Computed values

## Ti4Co3 (P63/m)
MEAM (force field) results
lowest zone-center optical phonon frequency (negative if imaginary): 141.2 cm-1

## BaIrGe (P4/nmm)
DFT-PBEsol results
single-crystal elastic constant C33: 12.01 GPa
single-crystal elastic constant C44: 9.80 GPa
ν_VRH: 0.190
longitudinal wave velocity of the polycrystalline aggregate: 2.547 km s⁻¹
transverse sound velocity v_t of the polycrystalline aggregate: 1.576 km s⁻¹
θ_D from elastic constants: 171.7 K

## Ga2Al3O8 (C2/m)
DFT-PBEsol results
DOS near E_F (about ±0.4 eV): 0.384 states/eV per atom

## Ti3Nb2(001) slab (I4/mmm), 14.5 Å thin film
r²SCAN+D3(BJ) results
work function Φ: 3.36 eV